First-principles data

Compound  Symmetry  Functional  Remark  Energy relative to the C222 structure [meV/atom]
CuAu-ordered In$_{0.5}$Ga$_{0.5}$Sb  -  PET-OMat-S (machine-learned potential)  -  -128.2
cubic ordered Si$_{0.5}$Sn$_{0.5}$  Pm$\bar{3}$m  revTPSS  doubtful: it includes the strain energy of another functional's geometry  114.0